Calculated properties

Formula  Case  Method  Remark  Result
clean Ru(0001)  reaction CoCp2 → C10H9Co* + H* (by C-H scission; CoCp2 = bis(cyclopentadienyl)cobalt) at a full inhibitor layer of acetic acid (bound by AcOH → C2H3O2* + ½ H2; 7.6 per nm²), less one molecule per cell,, surface cell area 1.57 nm²  r2SCAN+rVV10  not checked against measurements  ΔETS (vs. separated reactants) 1.52 eV; Ea from the adsorbed state 1.96 eV; ΔETS, inhibited minus uninhibited surface, each at its best site 3.13 eV; E(adsorbed products) − E(separated reactants) 1.38 eV
clean TiN(100)  reaction Mo(cht)(CO)3 → C10H7MoO3* + H* (by C-H scission, on the surface's metal atoms; Mo(cht)(CO)3 = tricarbonyl(cycloheptatriene)molybdenum) at a full inhibitor layer of pyridine (bound by pyridine → C5H4N* + ½ H2; 4.5 per nm²), less one molecule per cell,, surface cell area 1.78 nm²  r2SCAN+rVV10  -  Bader charge on the reacting Ti atom in the transition state 1.89 e; Bader charge on the reacting C atom in the transition state -0.01 e; Bader charge on the reacting H atom in the transition state -0.30 e
(1̄11) facet of monoclinic HfO₂ bearing 2.3 terminal and 2.3 bridging hydroxyl (OH) groups per square nanometer  reaction O-H* + Ru(dmbd)(CO)3 → O-Ru(CO)3(dmbd·H)* (Ru(dmbd)(CO)3 = tricarbonyl(2,3-dimethylbutadiene)ruthenium), surface cell area 1.31 nm²  HSE06-D3(BJ)//r2SCAN+rVV10  not checked against measurements  reaction energy before product desorption, relative to the separated reactants, with the surface annealed -0.44 eV
amorphous SiO₂ surface with an OH density of 4.1 nm⁻²  reaction O-H* + Cu(dmap)2 → O-Cu(dmap)* + Hdmap (Cu(dmap)2 = bis(1-dimethylamino-2-propoxo)copper) at a full inhibitor layer of (dimethylamino)trimethylsilane (bound by SiMe3(NMe2) + H* → SiC3H9* + C2H7N; 2.8 per nm²), surface cell area 1.45 nm²  rev-vdW-DF2//r2SCAN+rVV10  not checked against measurements; crowded by its periodic images; one patch of a glass that a learned potential made; the slab has a lower form  Ea from the adsorbed state 1.96 eV